DFT results

HSE06 hybrid DFT predicts that a neutral Au vacancy (site 3 of 4) in Sn4CuAu3 (#164) (48-atom supercell, elemental reference states) (remark: doubtful: it includes the strain energy of another functional's geometry) has a formation energy of 0.81 eV. r2SCAN+rVV10 predicts that a neutral P vacancy (next to 2 B) in GaB3N2P2 (Cm) (32-atom cell, from the pure elements) has a formation energy of 1.60 eV. PET-OMat-S (machine-learned potential) gives Sn4Cd2Te3S3 (Amm2) a volume of 27.9 Å³/atom. DFT (PBEsol) gives SnBaGe (#13) a density of states within about 0.4 eV of the Fermi level of 0.212 states/eV per atom. HSE06 hybrid DFT predicts that an Al-on-Mg substitution (site 1 of 3) in SnGa2Mg3O8 (#8) (1 out of 6) has a computed widest gap near the Fermi level of 3.574 eV and a computed gap between filled and empty levels of 0.000 eV. r2SCAN meta-GGA predicts that the (11-20) surface plane of Al7Ag (#166) (5.7 Å thick film) has a surface energy of 0.99 J/m2. r2SCAN meta-GGA gives CuBiBaS3 (#63) an onset of strong absorption (10 per μm) of 2.298 eV, a reflectance at 589 nm of 31.62 %, a refractive index at 589 nm of 3.548, an extinction coefficient at 589 nm of 0.264, a refractive index at 193 nm of 1.463 and an extinction coefficient at 193 nm of 1.927. TPSS predicts that Cs2H4AsPO8 (#5) (remark: doubtful: it includes the strain energy of another functional's geometry) has a formation energy of -1.57 eV/atom. PET-OMat-S (machine-learned potential) gives Mg3CdPdPtCu6 (R3m) a formation energy of -0.27 eV/atom. HSE06 hybrid DFT gives a neutral Se vacancy (site 1 of 3) in SnGe6Se3Te4 (#8) (42-atom supercell, elemental reference states) (remark: doubtful: it includes the strain energy of another functional's geometry) a formation energy of 2.90 eV. r2SCAN meta-GGA gives Al4AgCo2 (#166) a density of states within about 0.2 eV of the Fermi level of 0.421 states/eV per atom, a spin polarisation near the Fermi level of -32.51 % and a largest spin moment on one atom of 0.969 μB. HSE06 hybrid DFT gives TaV2Si6 (C222) a density of states within about 0.4 eV of the Fermi level of 0.289 states/eV per atom. PET-OMat-S (machine-learned potential) gives ZnSrSi (#187) a volume of 24.3 Å³/atom. DFT (PBEsol) predicts that a neutral Cu vacancy (site 2 of 2) in Cu2AgMg (#119) (supercell of 32 atoms) has a density of states within about 0.4 eV of the Fermi level of 0.296 states/eV per atom. DFT (PBEsol) gives Ni substituting for Pt in Zr3Pt2AuAl3 (P31m) (1 in 6) a density of states within about 0.4 eV of the Fermi level of 0.538 states/eV per atom. HSE06 hybrid DFT gives I substituting for Te (site 1 of 3) in Ag2SnTe3 (Fdd2) (1 in 12) (remark: doubtful: it includes the strain energy of another functional's geometry) a substitution energy of 0.55 eV. DFT (PBEsol) predicts that the (110) surface plane of Mo3Ta3C4 (#99) (6.6 Å thick film) has a work function of 4.07 eV. TM predicts that the (100) surface plane of TlSe-type In0.5Ga0.5Se (4.1 Å thick film) has an ionization energy of 5.40 eV. DFT (PBEsol) gives AlZn2NaSeS3 (#8) a shear modulus (Hill average) of 19.46 GPa, a Young's modulus (Hill average) of 52.55 GPa, a highest zone-centre vibration of the computed cell of 435.8 cm⁻¹, a Poisson's ratio (Hill average) of 0.350, a longitudinal speed of sound in a polycrystal of 4.965 km/s and a transverse speed of sound in a polycrystal of 2.386 km/s. HSE12 gives the (001) surface of TiTaMo2 (Cmcm) (6.7 Å film) a computed band gap of 0.00 eV. r2SCAN meta-GGA predicts that the (001) surface plane of B1 strontium sulfide (12.0 Å thick film) has an electron affinity of 1.79 eV. mBEEF predicts that the (101) surface of CrNi4 (I4/m) (8.7 Å film) has a density of states within about 0.2 eV of the Fermi level of 1.356 states/eV per atom. r2SCAN meta-GGA predicts that AgRu5Y6 (#71) has a lattice constant a of 4.849 Å, a lattice constant b of 6.885 Å, a lattice constant c of 14.46 Å, a density of 7.887 g/cm³, a mean distance to the nearest neighbour of 2.918 Å and a shortest distance between two atoms of 2.905 Å. DFT (PBEsol) predicts that Pd2Pu (#227) has a volume of 18.1 Å³/atom. HSE06 hybrid DFT gives a neutral Ga-on-La antisite in MgLaPd2Ga (I-4m2) (25-atom cell) a density of states within about 0.4 eV of the Fermi level of 0.400 states/eV per atom. DFT (PBEsol) predicts that the (10-10) surface of Sc4Pd2AuGa (R-3m) (4.0 Å film) has a work function of 3.35 eV. r2SCAN meta-GGA gives the (110) surface of TiRu5Si4 (P4/mmm) (8.3 Å film) a surface energy of 1.85 J/m2. HSE06 hybrid DFT gives a Ge-on-In substitution in SnIn2O5 (#63) (1 out of 8) (remark: doubtful: it includes the strain energy of another functional's geometry) a substitution energy of 1.46 eV. TASK gives a neutral H self-interstitial in PdCs2H4 (#136) (supercell of 28 atoms) a net spin moment of the cell of 1 μB and a largest spin moment on one atom of 0.332 μB. DFT (PBEsol) predicts that an Ir-on-Cd substitution in SnCdCu2Te4 (#121) (1 out of 4) has a substitution energy of 1.89 eV. EV93 gives the (100) surface plane of PdK2S2 (#55) (6.8 Å thick film) an electron affinity of 1.21 eV. DFT-LDA predicts that Cd substituting for Au in Nb2AuC (R-3m) (1 in 7) (remark: doubtful: it includes the strain energy of another functional's geometry) has a substitution energy of 0.21 eV.